Relaxed structures from a DFT study of these cases:
- (cyclopentadienyl)tris(dimethylamido)hafnium adsorbed on a full inhibitor layer of (dimethylamino)dimethyl(octyl)silane (bound by SiMe2(nOct)(NMe2) + H* → SiC10H23* + C2H7N; 2.8 per nm²) on amorphous SiO2 with 4.1 OH per nm²
- the reaction O-[C10H23Si]* + HfCp(NMe2)3 → O-Hf(C5H5)(NMe2)2* + [C10H23Si]NMe2 (HfCp(NMe2)3 = (cyclopentadienyl)tris(dimethylamido)hafnium) at a full inhibitor layer of (dimethylamino)dimethyl(octyl)silane (bound by SiMe2(nOct)(NMe2) + H* → SiC10H23* + C2H7N; 2.8 per nm²) on amorphous SiO2 with 4.1 OH per nm²
- the reaction O-H* + HfCp(NMe2)3 → O-Hf(C5H5)(NMe2)2* + HNMe2 (HfCp(NMe2)3 = (cyclopentadienyl)tris(dimethylamido)hafnium) at a full inhibitor layer of (dimethylamino)dimethyl(octyl)silane (bound by SiMe2(nOct)(NMe2) + H* → SiC10H23* + C2H7N; 2.8 per nm²) on amorphous SiO2 with 4.1 OH per nm²
- (cyclopentadienyl)tris(dimethylamido)hafnium adsorbed on a full inhibitor layer of (dimethylamino)dimethyl(octyl)silane (bound by SiMe2(nOct)(NMe2) + H* → SiC10H23* + C2H7N; 2.8 per nm²), less one molecule per cell, on amorphous SiO2 with 4.1 OH per nm²
- the reaction O-H* + HfCp(NMe2)3 → O-Hf(C5H5)(NMe2)2* + HNMe2 (HfCp(NMe2)3 = (cyclopentadienyl)tris(dimethylamido)hafnium) at a full inhibitor layer of (dimethylamino)dimethyl(octyl)silane (bound by SiMe2(nOct)(NMe2) + H* → SiC10H23* + C2H7N; 2.8 per nm²), less one molecule per cell, on amorphous SiO2 with 4.1 OH per nm²
- the reaction O-[C10H23Si]* + HfCp(NMe2)3 → O-Hf(C5H5)(NMe2)2* + [C10H23Si]NMe2 (HfCp(NMe2)3 = (cyclopentadienyl)tris(dimethylamido)hafnium) at a full inhibitor layer of (dimethylamino)dimethyl(octyl)silane (bound by SiMe2(nOct)(NMe2) + H* → SiC10H23* + C2H7N; 2.8 per nm²), less one molecule per cell, on amorphous SiO2 with 4.1 OH per nm²

They can include metastable forms and reference structures, such as a clean host or a free molecule. Learned potentials proposed many of the starting structures, and made any amorphous part.

A slab (C39H94HfN2O60Si32), relaxed in r2SCAN+rVV10 with the first 34 atoms held:
228
Lattice="12.0481 0 0 -0.1842 12.0409 0 0 0 35" pbc="T T F"
H 6.495 8.504 6
H 1.397 2.37 6.221
H 5.891 4.253 6.189
H 11.44 11.547 6.236
O 0.269 11.591 6.618
O 0.771 2.226 6.933
O 8.161 3.645 7.092
H 10.633 4.226 7.212
Si 6.606 3.958 7.436
Si 6.571 8.685 7.449
Si 0.771 0.764 7.654
O 7.192 10.182 7.743
H 2.94 4.14 7.884
Si 9.444 3.98 8.027
O 5.941 2.668 8.147
O 7.549 7.546 8.092
O 5.076 8.57 8.086
O 2.237 0.405 8.21
O 6.488 5.182 8.481
O 9.145 0.083 8.704
O 11.695 0.874 8.784
O 9.067 5.368 8.81
O 3.884 10.753 8.875
O 9.703 2.679 8.951
Si 7.654 6.183 8.968
Si 7.948 10.878 9.001
Si 3.326 0.06 9.346
Si 10.2 1.178 9.301
Si 4.285 9.267 9.312
O 8.806 9.659 9.647
O 2.968 8.441 9.835
O 6.863 11.426 10.101
O 5.329 9.28 10.562
O 2.308 11.819 10.685
Si 3.007 4.308 9.331
O 2.977 5.9 9.494
O 4.468 1.17 9.661
Si 5.36 2.524 9.669
O 4.38 3.759 9.982
O 1.798 3.599 10.146
O 7.332 6.457 10.527
Si 2.825 7.035 10.605
O 6.523 2.642 10.811
O 10.331 1.092 10.905
Si 9.193 9.481 11.215
O 1.391 6.804 11.343
O 10.677 10.033 11.44
O 11.739 3.278 11.546
O 4.119 7.046 11.599
Si 1.311 3.329 11.669
Si 7.097 11.505 11.696
O 9.044 3.184 11.765
O 9.008 7.98 11.759
Si 10.456 2.367 11.904
Si 4.974 8.406 11.925
Si 7.597 2.467 12.02
Si 7.681 7.063 11.982
Si 2.006 0.321 12.123
O 7.918 0.883 12.081
O 8.175 10.376 12.103
O 1.997 1.951 12.21
O 0.294 11.908 12.297
O 6.409 7.947 12.522
O 1.712 4.581 12.65
Si 11.428 10.662 12.722
O 5.822 11.279 12.655
Si 1.165 6.114 12.812
O 3.985 9.268 12.872
O 8.005 5.924 13.062
O 0.342 9.451 13.2
O 2.721 11.635 13.258
O 10.723 1.884 13.415
O 7.128 2.854 13.524
O 11.737 6.042 13.499
H 4.859 5.49 13.619
O 1.919 7.21 13.77
O 10.343 11.272 13.782
Si 3.364 10.31 13.95
H 7.876 10.205 14.186
H 9.957 3.967 14.302
Si 1.132 8.555 14.292
Si 5.944 11.318 14.302
Si 10.303 0.719 14.463
H 5.009 4.018 14.58
C 4.724 5.071 14.62
Si 8.518 5.694 14.598
O 6.214 0.804 14.752
O 8.769 1.055 14.841
O 9.168 4.211 14.795
O 7.167 10.394 14.812
Si 7.389 1.919 14.855
H 3.655 5.123 14.851
O 9.676 6.805 14.912
O 2.273 9.537 14.88
O 4.555 10.779 14.92
Si 11.276 6.575 15.01
H 5.889 8.35 15.203
O -0.024 8.018 15.28
H 4.226 7.897 15.515
O 7.312 5.833 15.629
O 11.241 0.802 15.752
Si 5.688 6.006 15.91
C 5.246 7.817 15.91
O 11.7 5.603 16.201
H 10.61 9.733 16.191
O 7.134 2.624 16.282
H 4.219 1.128 16.388
H 4.143 2.865 16.692
H 9.155 10.59 16.683
H 1.207 10.734 16.846
H 1.703 0.397 16.999
C 10.193 10.386 16.96
C 4.461 1.91 17.111
H 1.73 3.793 17.073
H 7.546 11.901 17.086
H 4.886 9.498 17.216
Si 11.165 11.966 17.164
C 5.314 8.492 17.284
H 7.297 9.318 17.289
H 5.868 11.411 17.275
H 9.917 4.225 17.368
H 2.418 7.191 17.426
C 0.932 11.619 17.432
Si 6.281 1.844 17.508
H 0.223 8.724 17.52
C 6.814 0.059 17.643
C 5.275 5.365 17.61
H 5.444 4.3 17.714
H 8.369 4.891 17.848
H 4.212 5.546 17.801
H 7.253 7.65 17.806
C 6.716 8.604 17.881
H 10.163 9.821 17.896
H 3.873 1.727 18.011
H 1.671 2.29 17.988
H 4.673 7.954 17.994
C 1.682 3.383 18.089
C 9.327 4.531 18.243
Hf 11.836 5.671 18.216
C 1.716 7.242 18.248
H 9.514 1.07 18.299
C 0.562 8.064 18.299
H 5.841 5.878 18.391
C 10.584 0.966 18.497
H 11.022 1.967 18.506
H 3.428 11.587 18.476
H 2.62 3.649 18.607
H 2.871 9.933 18.622
H 6.822 11.847 18.687
H 9.151 3.628 18.836
N 0.51 3.853 18.789
C 1.331 11.408 18.894
N 10.008 5.552 19.033
C 2.771 10.933 19.06
C 6.697 2.558 19.192
H 6.733 3.645 19.25
C 6.651 9.056 19.337
H 8.294 10.438 19.322
H 1.384 0.306 19.447
H 7.713 2.208 19.413
H 5.897 9.848 19.417
H 0.657 10.686 19.368
H 10.701 0.521 19.489
C 1.785 6.511 19.46
C -0.086 7.827 19.527
H 2.546 5.793 19.728
H 8.252 6.399 19.84
H 11.041 8.284 19.85
H 8.738 8.822 19.823
C 7.956 9.583 19.92
H 5.495 0.947 20.033
H 6.275 8.232 19.96
C 0.471 3.361 20.147
H 0.492 2.262 20.178
H 4.801 2.536 20.246
C 9.21 5.961 20.158
C 0.665 6.868 20.247
C 5.753 1.99 20.262
H 4.312 10.728 20.55
C 3.231 10.907 20.512
H 11.605 3.69 20.647
H 1.334 3.712 20.74
H 10.591 10.268 20.679
H 8.97 5.102 20.804
H 9.736 6.699 20.765
H 2.673 8.869 20.9
H 3.075 11.899 20.958
H 0.418 6.462 21.218
H 8.854 11.888 21.337
C 2.542 9.853 21.368
H 1.46 10.03 21.395
C 7.807 10.013 21.379
H 6.844 10.527 21.496
H 7.348 1.564 21.624
C 6.354 2.027 21.664
C 10.316 10.366 21.732
C 8.913 10.938 21.883
H 6.519 3.068 21.969
H 7.751 9.122 22.017
H 10.394 9.376 22.19
H 11.064 11.009 22.202
H 5.321 0.277 22.337
C 5.519 1.291 22.702
H 4.538 1.771 22.806
H 4.164 9.64 22.761
C 3.081 9.822 22.79
H 8.726 11.178 22.935
H 2.551 7.787 23.225
H 2.956 10.813 23.247
C 2.42 8.776 23.678
H 1.34 8.958 23.704
H 7.215 0.813 23.911
C 6.199 1.192 24.063
H 6.308 2.192 24.501
H 5.193 11.323 24.591
C 5.453 0.284 25.033
H 4.424 0.644 25.142
H 4.052 8.567 25.09
C 2.979 8.776 25.094
H 2.839 9.752 25.567
H 2.495 8.027 25.724
H 8.201 0.178 25.844
H 7.286 10.615 25.898
C 6.097 0.172 26.413
C 7.306 11.593 26.387
H 6.146 1.165 26.872
H 5.265 11.61 27.057
H 7.697 11.453 27.395

A molecule (C12H29NSi), relaxed in r2SCAN+rVV10:
43
C12H29NSi
Si -1.432 -0.675 -2.713
C -2.165 -2.335 -2.266
H -2.589 -2.836 -3.139
H -2.973 -2.192 -1.545
H -1.437 -3.008 -1.811
C -2.785 0.476 -3.298
H -3.507 0.659 -2.498
H -2.396 1.448 -3.608
H -3.324 0.049 -4.146
C 0.572 1.864 6.527
C 1.381 1.657 5.254
C 0.568 1.022 4.133
C 1.364 0.807 2.853
C 0.546 0.187 1.728
C 1.35 -0.024 0.452
C 0.572 -0.707 -0.674
C -0.623 0.095 -1.199
H -0.291 2.507 6.341
H 1.169 2.326 7.315
H 0.196 0.912 6.91
H 1.778 2.618 4.909
H 2.252 1.028 5.467
H 0.167 0.061 4.477
H -0.303 1.653 3.918
H 1.772 1.768 2.515
H 2.23 0.17 3.067
H -0.318 0.829 1.521
H 0.138 -0.776 2.061
H 1.721 0.944 0.094
H 2.237 -0.623 0.689
H 0.231 -1.688 -0.322
H 1.26 -0.908 -1.503
H -1.378 0.225 -0.415
H -0.293 1.109 -1.461
C 0.46 0.238 -4.481
N -0.279 -0.904 -3.985
C 0.397 -2.152 -4.261
H 0.605 0.168 -5.567
H -0.078 1.166 -4.281
H 1.458 0.323 -4.022
H 0.53 -2.287 -5.342
H 1.398 -2.199 -3.803
H -0.182 -2.997 -3.89

A slab (C41H101HfN3O60Si32), relaxed in r2SCAN+rVV10 with the first 34 atoms held:
238
Lattice="12.0481 0 0 -0.1842 12.0409 0 0 0 35" pbc="T T F"
H 6.495 8.504 6
H 1.397 2.37 6.221
H 5.891 4.253 6.189
H 11.44 11.547 6.236
O 0.269 11.591 6.618
O 0.771 2.226 6.933
O 8.161 3.645 7.092
H 10.633 4.226 7.212
Si 6.606 3.958 7.436
Si 6.571 8.685 7.449
Si 0.771 0.764 7.654
O 7.192 10.182 7.743
H 2.94 4.14 7.884
Si 9.444 3.98 8.027
O 5.941 2.668 8.147
O 7.549 7.546 8.092
O 5.076 8.57 8.086
O 2.237 0.405 8.21
O 6.488 5.182 8.481
O 9.145 0.083 8.704
O 11.695 0.874 8.784
O 9.067 5.368 8.81
O 3.884 10.753 8.875
O 9.703 2.679 8.951
Si 7.654 6.183 8.968
Si 7.948 10.878 9.001
Si 3.326 0.06 9.346
Si 10.2 1.178 9.301
Si 4.285 9.267 9.312
O 8.806 9.659 9.647
O 2.968 8.441 9.835
O 6.863 11.426 10.101
O 5.329 9.28 10.562
O 2.308 11.819 10.685
Si 3.017 4.296 9.333
O 3.035 5.892 9.469
O 4.475 1.16 9.66
Si 5.369 2.511 9.667
O 4.38 3.736 9.994
O 1.798 3.618 10.164
O 7.299 6.46 10.516
Si 2.861 7.024 10.575
O 6.544 2.622 10.792
O 10.354 1.093 10.904
Si 9.179 9.46 11.214
O 1.415 6.803 11.276
O 10.674 9.98 11.438
O 11.729 3.267 11.579
O 4.129 7.043 11.599
Si 1.295 3.323 11.678
O 8.994 7.953 11.748
Si 7.096 11.496 11.706
O 9.057 3.16 11.8
Si 10.463 2.337 11.949
Si 4.973 8.408 11.924
O 7.975 0.858 12.031
Si 7.614 2.431 12
Si 7.656 7.058 11.965
Si 1.994 0.301 12.126
O 8.146 10.339 12.104
O 1.968 1.935 12.218
O 0.3 11.836 12.303
O 6.405 7.954 12.525
O 1.675 4.591 12.655
Si 1.154 6.138 12.733
Si 11.425 10.596 12.724
O 5.845 11.37 12.726
O 3.997 9.278 12.874
O 7.949 5.892 13.027
O 0.301 9.375 13.247
O 11.672 6.206 13.28
O 2.711 11.62 13.264
O 10.769 1.785 13.435
O 7.083 2.763 13.493
O 1.923 7.173 13.745
O 10.327 11.188 13.772
Si 3.357 10.301 13.96
H 4.949 4.893 14.051
Si 1.141 8.501 14.318
H 7.849 10.198 14.276
Si 5.926 11.338 14.384
Si 10.285 0.627 14.459
Si 8.501 5.716 14.541
O 9.211 4.248 14.691
O 8.739 0.966 14.769
Si 7.393 1.88 14.847
Si 11.231 6.585 14.823
O 9.642 6.855 14.827
H 5.192 7.944 14.869
O 2.274 9.5 14.881
O 7.103 10.346 14.867
O 4.523 10.781 14.947
O 6.206 0.79 14.972
H 1.822 3.583 15.075
H 10.093 4.255 15.094
C 4.694 4.795 15.111
H 3.641 5.067 15.217
O 0.02 7.898 15.335
H 4.806 3.745 15.389
O 7.328 5.823 15.609
O 11.144 0.627 15.816
H 0.697 2.446 15.829
O 11.551 5.328 15.772
C 5.214 7.687 15.929
C 1.398 3.26 16.029
H 10.05 9.651 15.986
H 7.845 3.591 16.13
Si 5.752 5.925 16.141
O 7.321 2.782 16.181
H 2.118 0.23 16.345
H 4.212 7.851 16.332
H 5.895 8.389 16.414
H 2.132 6.553 16.515
H 2.219 2.856 16.627
H 8.731 10.552 16.74
Si 0.575 4.683 16.885
H 0.827 10.149 16.901
C 9.769 10.234 16.864
H 4.682 0.86 17.18
Si 10.928 11.661 17.158
C 1.908 0.022 17.401
C 1.845 5.957 17.39
C 0.6 11.029 17.512
H 2.747 5.386 17.646
H 9.808 9.555 17.722
H 3.413 10.743 17.654
H 1.574 0.976 17.826
C 5.859 5.461 17.949
H 10.761 3.491 17.964
H 6.393 4.505 18.021
C 3.001 11.647 18.12
C 4.251 0.698 18.175
H 7.503 6.826 18.247
H 9.56 1.154 18.296
C 11.529 4.191 18.305
H 0.689 7.563 18.286
H 3.073 8.307 18.257
H 4.863 5.273 18.368
H 3.775 1.645 18.463
H 6.879 1.734 18.482
H 0.552 10.655 18.546
C 10.5 0.665 18.569
C 1.495 6.872 18.568
H 11.021 5.071 18.71
H 11.215 1.441 18.846
C 6.582 6.538 18.767
H 5.965 7.444 18.812
H 5.698 11.51 18.873
H 0.026 3.717 19.125
C 2.707 7.654 19.059
H 2.734 11.367 19.149
C 5.349 0.378 19.184
H 3.519 6.943 19.261
C 6.352 1.502 19.415
H 2.405 3.894 19.375
H 1.109 6.271 19.399
H 10.313 0.061 19.46
H 8.611 8.278 19.527
H 5.809 2.418 19.686
H 1.306 1.899 19.837
H 10.41 9.941 19.852
H 8.799 2.704 19.961
H 4.303 9.572 20.03
H 4.874 0.133 20.143
H 7.607 5.237 20.131
H 1.758 9.293 20.087
H 7.945 0.302 20.22
H 3.889 3.37 20.184
C 6.923 6.093 20.186
H 9.532 6.965 20.236
C 2.917 3.858 20.35
C 2.467 8.487 20.309
C 7.354 1.177 20.517
C 8.832 7.777 20.476
H 11.44 8.668 20.458
H 2.658 1.194 20.722
H 3.111 4.889 20.66
H 6.009 5.722 20.667
C 1.769 1.837 20.834
C 3.764 9.075 20.847
C 10.727 9.439 20.772
C 8.277 2.341 20.85
H 11.876 4.999 21.111
C 7.548 7.186 21.052
H 1.999 7.864 21.084
H 6.821 7.996 21.198
H 4.412 8.254 21.179
H 0.239 10.895 21.202
N 2.108 3.15 21.332
H 7.707 3.178 21.262
H 6.808 0.881 21.42
H 11.779 6.747 21.407
C 9.512 8.773 21.407
H 1.063 1.33 21.491
H 9.035 2.06 21.586
H 3.04 10.948 21.608
H 8.789 9.546 21.701
C 11.422 10.436 21.688
H 5.604 10.757 21.798
C 11.769 5.757 21.887
H 7.758 6.78 22.049
C 3.579 10.067 21.985
H 10.74 11.238 21.984
H 10.774 5.637 22.348
H 9.812 8.268 22.333
H 11.775 9.949 22.601
C 4.902 10.508 22.602
H 5.814 4.389 22.729
H 4.966 6.611 22.698
H 2.936 9.633 22.762
N 0.78 5.631 22.862
H 4.548 0.526 22.988
H 5.346 9.662 23.14
Hf 2.029 4.052 23.168
H 4.822 3.051 23.311
N 3.869 4.931 23.349
H 3.324 6.957 23.258
H 11.722 1.88 23.386
C 4.202 6.335 23.441
H 2.149 0.84 23.528
C 5.055 4.107 23.475
H 0.768 7.633 23.547
C 4.755 11.702 23.534
C 0.637 6.606 23.923
C 0.471 2.222 24.03
H 5.71 11.994 23.976
C 1.778 1.675 24.103
H 4.06 11.486 24.35
H 4.613 6.603 24.429
H 11.691 6.556 24.396
H 5.526 4.197 24.467
H 1.388 6.453 24.705
C 0.396 3.298 24.941
C 2.51 2.416 25.054
H 11.584 3.927 25.113
H 3.54 2.252 25.332
C 1.66 3.429 25.565
H 1.931 4.166 26.307

A slab (C41H101HfN3O60Si32), relaxed in r2SCAN+rVV10 with the first 34 atoms held:
238
Lattice="12.0481 0 0 -0.1842 12.0409 0 0 0 35" pbc="T T F"
H 6.495 8.504 6
H 1.397 2.37 6.221
H 5.891 4.253 6.189
H 11.44 11.547 6.236
O 0.269 11.591 6.618
O 0.771 2.226 6.933
O 8.161 3.645 7.092
H 10.633 4.226 7.212
Si 6.606 3.958 7.436
Si 6.571 8.685 7.449
Si 0.771 0.764 7.654
O 7.192 10.182 7.743
H 2.94 4.14 7.884
Si 9.444 3.98 8.027
O 5.941 2.668 8.147
O 7.549 7.546 8.092
O 5.076 8.57 8.086
O 2.237 0.405 8.21
O 6.488 5.182 8.481
O 9.145 0.083 8.704
O 11.695 0.874 8.784
O 9.067 5.368 8.81
O 3.884 10.753 8.875
O 9.703 2.679 8.951
Si 7.654 6.183 8.968
Si 7.948 10.878 9.001
Si 3.326 0.06 9.346
Si 10.2 1.178 9.301
Si 4.285 9.267 9.312
O 8.806 9.659 9.647
O 2.968 8.441 9.835
O 6.863 11.426 10.101
O 5.329 9.28 10.562
O 2.308 11.819 10.685
Si 3.02 4.299 9.333
O 3.047 5.896 9.464
O 4.475 1.159 9.66
Si 5.369 2.51 9.668
O 4.381 3.735 9.994
O 1.799 3.63 10.167
O 7.299 6.463 10.515
Si 2.865 7.023 10.573
O 6.541 2.619 10.797
O 10.346 1.089 10.903
Si 9.176 9.462 11.216
O 1.42 6.797 11.268
O 10.667 9.992 11.441
O 11.726 3.262 11.563
O 4.131 7.043 11.6
Si 1.29 3.326 11.678
Si 7.095 11.495 11.707
O 9.053 3.16 11.795
O 8.993 7.955 11.752
Si 10.459 2.337 11.941
Si 4.972 8.409 11.924
O 7.971 0.857 12.038
Si 7.612 2.43 12.004
Si 7.654 7.059 11.966
Si 1.991 0.307 12.123
O 8.145 10.34 12.107
O 1.973 1.941 12.213
O 0.29 11.859 12.291
O 6.404 7.955 12.527
O 1.651 4.591 12.664
Si 1.137 6.139 12.723
Si 11.43 10.61 12.718
O 5.845 11.365 12.728
O 3.993 9.279 12.872
O 7.943 5.887 13.023
O 11.639 6.231 13.227
O 0.336 9.398 13.204
O 2.701 11.621 13.264
O 10.765 1.791 13.427
O 7.086 2.76 13.5
O 1.897 7.166 13.749
O 10.347 11.189 13.793
Si 3.351 10.302 13.958
H 4.815 4.823 14.205
Si 1.131 8.512 14.298
H 7.859 10.205 14.298
Si 5.928 11.331 14.386
Si 10.302 0.637 14.464
Si 8.482 5.7 14.541
O 9.2 4.238 14.701
O 8.754 0.966 14.785
Si 11.213 6.6 14.774
O 9.62 6.842 14.833
Si 7.401 1.875 14.854
H 5.068 7.879 14.876
O 2.269 9.496 14.878
O 7.101 10.339 14.877
O 4.52 10.78 14.943
O 6.216 0.783 14.974
H 10.112 4.242 15.027
C 4.628 4.768 15.282
O -0.036 7.938 15.279
H 3.585 5.059 15.44
H 4.75 3.729 15.595
O 7.298 5.794 15.597
O 11.623 5.333 15.682
O 11.184 0.669 15.804
C 5.188 7.681 15.942
H 7.844 3.583 16.149
O 7.318 2.776 16.189
Si 5.751 5.931 16.2
H 2.02 3.686 16.338
H 5.899 8.414 16.327
H 4.22 7.861 16.418
H 9.924 9.727 16.363
H 2.128 0.34 16.479
H 0.62 2.656 16.633
H 0.771 10.214 16.846
H 8.684 10.865 16.902
C 1.199 3.492 17.034
H 1.866 6.693 17
C 9.682 10.476 17.121
H 4.638 0.81 17.159
Si 0.138 5 17.225
Si 10.972 11.817 17.221
H 3.415 10.605 17.458
C 0.598 11.052 17.529
C 1.779 12.022 17.502
H 10.071 3.884 17.813
C 1.126 6.482 17.785
H 0.468 7.36 17.803
H 1.644 3.169 17.977
C 5.919 5.552 18.023
H 1.711 0.873 18.088
H 6.341 4.545 18.139
H 9.628 9.959 18.085
C 3.077 11.453 18.065
C 4.35 0.474 18.162
C 10.654 4.706 18.239
H 10.023 5.6 18.239
H 7.739 6.701 18.192
H 9.751 1.445 18.33
H 6.946 1.622 18.381
H 5.959 11.319 18.383
H 4.926 5.517 18.49
H 0.527 10.599 18.53
C 10.72 0.99 18.555
H 11.452 1.795 18.645
H 3.922 1.353 18.664
C 6.797 6.586 18.74
H 6.309 7.569 18.7
H 3.419 7.759 18.688
C 5.585 0.041 18.944
H 2.518 5.495 19.124
C 1.846 6.363 19.129
H 2.876 11.056 19.069
C 6.493 1.215 19.292
H 10.866 4.444 19.278
H 9.349 7.693 19.414
H 1.99 8.492 19.378
H 10.635 0.514 19.535
C 2.649 7.618 19.457
H 5.872 2.023 19.701
H 11.562 8.872 19.744
H 8.28 0.163 19.881
H 8.72 2.7 19.939
H 1.119 6.178 19.93
H 5.078 11.595 19.874
H 3.795 3.198 20.164
H 1.157 3.52 20.171
C 7.09 6.248 20.199
C 7.577 0.887 20.31
H 7.646 5.303 20.251
H 4.907 8.934 20.3
C 9.302 7.521 20.496
H 6.137 6.07 20.712
H 9.853 6.589 20.681
C 8.318 2.132 20.782
C 3.309 7.6 20.828
H 7.323 8.295 20.808
C 11.471 8.807 20.835
H 3.945 6.712 20.918
C 7.855 7.344 20.938
C 0.573 3.26 21.041
H 9.479 9.613 20.963
H 3.524 9.737 21.008
H 0.787 1.046 21.124
H -0.049 7.891 21.127
C 4.152 8.841 21.092
H 7.12 0.389 21.174
C 3.937 3.66 21.157
H 4.996 3.958 21.22
H 3.34 4.577 21.184
C 9.999 8.676 21.204
H 1.143 10.098 21.188
H 11.633 10.936 21.193
H 7.64 2.797 21.325
H 4.291 0.971 21.403
H 9.155 1.895 21.442
C 0.093 10.011 21.481
C 0.383 1.952 21.551
H 2.54 7.501 21.607
H 11.929 5.238 21.787
H 6.446 10.133 21.842
C 11.95 4.163 21.894
H 7.843 7.135 22.015
N 3.57 2.783 22.245
C 4.405 1.605 22.298
H 9.906 8.552 22.291
H 5.472 1.871 22.363
C 4.844 8.839 22.447
H 5.454 7.932 22.542
H 0.057 9.942 22.572
H 5.106 10.965 22.595
C 11.637 2.05 22.717
C 5.724 10.063 22.663
C 11.345 3.417 22.934
H 4.157 1.005 23.175
Hf 1.824 3.125 23.239
H 4.091 8.784 23.245
H 11.321 1.228 23.342
H 1.671 0.141 23.543
H 10.761 3.816 23.75
H 3.75 6.278 23.812
H 1.412 6.968 23.769
C 6.464 10.041 23.992
H 4.158 4.584 24.145
N 2.088 4.982 24.052
H 0.143 5.784 24.141
H 7.118 9.168 24.059
H 7.083 10.932 24.122
C 3.451 5.383 24.378
C 1.175 6.063 24.352
C 1.827 0.388 24.598
N 2.014 1.811 24.783
H 5.766 9.995 24.832
H 2.524 11.861 24.935
H 0.961 0.006 25.162
H 3.55 5.626 25.446
H 1.232 6.348 25.413
C 2.257 2.133 26.173
H 2.402 3.208 26.295
H 3.155 1.621 26.55
H 1.418 1.827 26.815
